{"formula": "SrMg2Rh", "sg": "R3m", "xc": "r²SCAN", "mass density [g/cc]": 3.825, "average nearest-neighbor distance ⟨d_NN⟩ [Å]": 2.818, "a [Å]": 4.606, "unit-cell parameter c [Å]": 16.95, "⟨d_NN⟩ (Rh site, 7-fold coordination) [Å]": 2.786}
{"formula": "LaHf2Zn3In6", "sg": "C2/m", "xc": "GGA-PBEsol", "bulk modulus B [GPa]": 82}
{"formula": "LuWN3", "sg": "P21/m", "xc": "GGA-PBEsol", "remark": "doubtful", "static ε_r": 20}
{"formula": "K4AuBr2Cl", "sg": "P2/m", "xc": "r²SCAN", "enthalpy of formation [eV atom⁻¹]": -1.6}
{"formula": "Cu2CdSnTeS3", "sg": "Cm", "xc": "r²SCAN+D3(BJ)", "enthalpy of formation [eV atom⁻¹]": -0.5}
{"formula": "CaBi2HfO6", "sg": "R3", "case": "-1.2% biaxial strain in the (0001) plane", "xc": "SCAN", "theoretical E_gap [eV]": 3.5}
{"formula": "HfTiMoAu", "sg": "P4mm", "xc": "PBEsol+SOC", "remark": "doubtful", "DOS near E_F (about ±0.2 eV) [states/eV per atom]": 0.789}
{"formula": "Sc3CoIn2", "sg": "P4/mmm", "case": "-1.2% biaxial strain in the (110) plane", "xc": "HSE06", "volume [Å3/atom]": 20}